Computed values

crystal, space group, system, theory, remark, result
Co2Si, No. 62, "randomly distributed substitutional Si on Co sites, 6.2 per 100 lattice sites, i.e. 9% of the Co sublattice, ferromagnetic initialization", PBEsol, -, typical distance from Si to the nearest Si 2.53 Å; typical distance from Si to the nearest Co 2.25 Å; typical distance from Co to the nearest Co 2.49 Å
IrAl, No. 221, "randomly distributed substitutional Si on Al sites, concentration 24% on the aluminum sublattice, 11.8 per 100 sites overall", PBEsol, "a cell changed shape, which a film might not allow", typical distance from Si to the nearest Si 3.02 Å; typical distance from Si to the nearest Al 2.86 Å; typical distance from Si to the nearest Ir 2.48 Å; typical distance from Al to the nearest Al 2.81 Å; typical distance from Al to the nearest Ir 2.57 Å; typical distance from Ir to the nearest Ir 2.84 Å
Zr2Si, No. 140, "randomly distributed substitutional Si on Zr sites, concentration 9% on the zirconium sublattice, 6.2 per 100 sites overall", PBEsol, -, typical distance from Si to the nearest Si 2.58 Å; typical distance from Si to the nearest Zr 2.76 Å; typical distance from Zr to the nearest Zr 2.93 Å